## gas-phase dissociative ionization e⁻ + RhCp(SMe2) → Rh(SMe2) + Cp⁺ + 2 e⁻
r2SCAN-D4//ωB97X-D3(BJ) results
remark: not checked against measurements; a ground state's spin is unsure
thermochemical threshold at 0 K: 11.45 eV

## the gas-phase dissociative ionization e⁻ + CHClBr2 → CHBr2 + Cl⁺ + 2 e⁻
ωB97M-V//ωB97X-D3(BJ) results
thermochemical threshold at 0 K: 16.20 eV

## gas-phase dissociative ionization e⁻ + HfF3(NMe2) → HfF2(NMe2)⁺ + F + 2 e⁻
ωB97M-V//ωB97X-D3(BJ) results
remark: not checked against measurements
thermochemical threshold at 0 K: 13.71 eV

## gas-phase electron-impact dissociative ionization WO₂H₂ + e⁻ → O⁺ + W(O)H₂ + 2e⁻
PBE0-D3(BJ)//ωB97X-D3(BJ) results
remark: not checked against measurements
thermochemical threshold at 0 K: 21.12 eV